Calculated properties

V₂CO in P6₃/mmc / r2SCAN / elastic stiffness c33 465.3 GPa / elastic stiffness c44 97.87 GPa / Poisson's ratio from the Hill-averaged bulk and shear moduli 0.317 / longitudinal wave velocity of the polycrystalline aggregate 8.447 km/s / polycrystalline shear wave velocity 4.375 km/s / Debye temperature Θ_D from the average sound velocity 697.5 K
ZnRh₅Ni₄ in P4/mmm / LDA / theoretical band gap 0.0 eV
Ta2MnPd9 in I4/mmm, -2.4% uniaxial strain along [100] / HSE06 (remark: not the ground state) / volume 15 Å^3/atom
Hg₄FeHf in F4̄3m / BLYP (remark: doubtful: it includes the strain energy of another functional's geometry) / formation enthalpy 1.0 eV per atom
TiAlLaO₅ in C2/c, (001) biaxial strain, ε = -1.5% / HSE06 / theoretical band gap 5.2 eV
WMnSe₄ in P2/c / PBEsol / density of states N(E) averaged over approximately E_F ± 0.4 eV 0.570 states/eV per atom / spin polarisation near the Fermi level -8.80 % / largest local spin magnetic moment μ_spin 1.798 Bohr magnetons
t-VLaO₄, +2% strain along [100], no Poisson relaxation / TPSS (remark: doubtful) / hole effective mass (harmonic mean over directions) 1.559 m_e
AgGeBi2Te4 in P2/m, at 2 GPa / PBEsol / density of states N(E) averaged over approximately E_F ± 0.2 eV 0.530 states/eV per atom